First-principles data

MnBr2 (P-3m1) by LDA (remark: in its own antiferromagnetic order) => net magnetic moment 0.0 μB/atom
orthorhombic bismuth tantalate by BLYP => static dielectric constant 46; vs expt.: BiTaO4 (phase not stated): static permittivity = 43.5 (ceramic, at microwave frequency)